DFT results

compound; case; functional; remark; result
a shorted capacitor of polar (Pca21) Hf0.5Zr0.5O2 (001) between W(110) electrodes; 8 cation planes thick, ordered alloy, bcc W strained to fit the film, abrupt single-domain model, polarization counted from cubic fluorite, with 1/2 H added for each outermost cation at its top interface, polarized toward the top interface, at the interface that the polarization points toward; r2SCAN+rVV10; not checked against measurements; "number of contacts per unit area between film Zr and electrode W atoms 13.9 per nm²; length of the shortest contact between zirconium in the film and tungsten in the electrode 2.82 Å; avg. contact length, film Zr to electrode W 3.23 Å; number of contacts per unit area between film Hf and electrode W atoms 13.9 per nm²; length of the shortest contact between hafnium in the film and tungsten in the electrode 2.87 Å; avg. contact length, film Hf to electrode W 3.27 Å"
short-circuited WN(0001)/Pca2_1-Hf0.5Zr0.5O2(111)/WN(0001) heterostructure with each electrode terminated by its W plane; 6 cation planes thick, ordered alloy, NiAs-type WN strained to fit the film, abrupt single-domain model, polarization counted from cubic fluorite, at the interface that the polarization points away from; r2SCAN+rVV10; not checked against measurements; "number of contacts per unit area between film Zr and electrode W atoms 17.7 per nm²; length of the shortest contact between zirconium in the film and tungsten in the electrode 3.00 Å; avg. contact length, film Zr to electrode W 3.43 Å"
a shorted capacitor of polar (Pca21) ZrO2 (001) between N-ended WN(0001) electrodes; 8 cation planes thick, NiAs-type WN strained to fit the film, abrupt single-domain model, polarization counted from cubic fluorite, at the interface that the polarization points toward; r2SCAN+rVV10; "not checked against measurements; the electrode is strained by up to 6.8%; an electrode reconstructed; the film reconstructed here"; "number of contacts per unit area between film Zr and electrode W atoms 26.3 per nm²; length of the shortest contact between zirconium in the film and tungsten in the electrode 3.17 Å; avg. contact length, film Zr to electrode W 3.56 Å"